Calculated properties

| formula | system | theory | remark | core-level Hf 4f7/2 binding energy (from the vacuum level of the adsorbate-free surface, calibrated to one measured line) [eV] |
|---|---|---|---|---|
| ($\bar{1}$11)-oriented monoclinic HfO$_2$ with a hydroxylated surface holding 2.3 terminal OH, 2.3 bridged OH and 2.3 H$_2$O per square nanometre | surface Hf atom (bonded to 7 O; 2.0 Å below the adsorbate-free surface's top heavy atom) beside reacted HF (split into F (on Hf) and H (on O)), surface concentration Γ = 0.76 nm⁻² | HSE06 ΔSCF on r2SCAN+rVV10 geometries | its lab check passed, but had no case like this; its calibration, in a metal, may not carry over; other products may be lower; less sure for a transition metal in a compound | 21.13 |